First-principles data

- a single V adatom on bare TiN(100): r2SCAN+rVV10 (remark: the program warned about an electronic state) shortest interatomic distance to N at the top of the lowest hopping barrier 2.18 Å, vertical distance above the clean surface's outermost atom at the saddle of the minimum-barrier hop 1.76 Å, Bader partial charge at the lowest-barrier hop's transition state 0.47 e, absolute value of the Hirshfeld-projected spin moment on the adatom, easiest-hop TS 3.49 μB
- single Ge adatom on uncoated AlN(10-10): r2SCAN+rVV10 shortest interatomic distance to N at the top of the lowest hopping barrier 1.95 Å, vertical distance above the clean surface's outermost atom at the saddle of the minimum-barrier hop 1.84 Å, Bader partial charge at the lowest-barrier hop's transition state 0.05 e, absolute value of the Hirshfeld-projected spin moment on the adatom, easiest-hop TS 0.01 μB